crystal; symmetry; system; functional; remark; result
Mn2AlO6; -; (10-10) film, about 8 Å thick (on the ordered crystal's own axes), with Fe for the outermost Mn; DFT-HSE06; doubtful; electron affinity 6.65 eV
ordered Sn₀.₂Ge₀.₆Si₀.₂; #8; -; DFT-HSE06; -; density of states within about 0.4 eV of the Fermi level 0.024 states/eV per atom
C3 Cr2 Ta2; #12; (001) surface plane, film 9.7 angstroms in thickness; DFT-HSE06; -; "density of states within about 0.2 eV of the Fermi level 0.269 states/eV per atom; spin polarisation near the Fermi level 7.77 %; largest spin moment on one atom 2.280 μB"
S1 Te1 W1; -; neutral antisite tellurium on the tungsten sublattice (TeW) (12-fold site) in a sheet, supercell size: 36 atoms; DFT-HSE06; -; electron affinity 4.49 eV
Au4CuSn3; P-6m2; Ni substituting for Cu, 1 in 4; optPBE-vdW; -; density of states within about 0.4 eV of the Fermi level 0.463 states/eV per atom
C1 Hf6 N1; #163; neutral hydrogen in an interstitial position (Hᵢ), 32-atom supercell, elemental reference states; vdW-DF3-opt2; doubtful: it includes the strain energy of another functional's geometry; formation energy -0.77 eV
ordered Mg₀.₅Zn₀.₅Se; #31; -; DFT-HSE06; -; formation energy -1.13 eV/atom
ordered In₀.₅Ga₀.₅S; #12; -; DFT (LDA); doubtful: it includes the strain energy of another functional's geometry; formation energy -0.65 eV/atom
As1 Ta3; #1; neutral arsenic vacancy defect (VAs), supercell of 32 atoms, under arsenic-rich conditions; PET-OMAD-S (machine-learned potential); -; formation energy 3.26 eV
Ag1 P1 Pd5; #123; cadmium atom occupying a silver lattice site (CdAg), on 1 of 4 sublattice sites; r2SCAN+SOC; -; density of states within about 0.4 eV of the Fermi level 0.459 states/eV per atom
BaMgF₄ (barium magnesium tetrafluoride); #36; -; DFT-PBEsol; -; formation energy -3.72 eV/atom
Ba1 Cd2 Cs2 Se4; #12; antimony atom occupying a selenium lattice site (SbSe) (3-fold site), on 1 of 12 sublattice sites; r2SCAN+D4; -; "net spin moment of the cell 1 μB; largest spin moment on one atom 0.386 μB"
K1 N2 Ta1; #122; (110) surface plane, film 4.1 angstroms in thickness; r2SCAN+rVV10; -; ionization potential 3.78 eV
α-sodium tetrahydroaluminate; -; (101) surface plane, film 9.0 angstroms in thickness; DFT-r2SCAN; -; calculated band gap 5.19 eV
Ga1 Mn1 Si1; #139; -; r2SCAN+rVV10; -; formation energy -0.15 eV/atom
Ca5MnP4; Cm; -; MACE-MPA-0 (machine-learned potential); not the ground state; lowest optical phonon at the zone centre (negative if imaginary) 83.81 cm⁻¹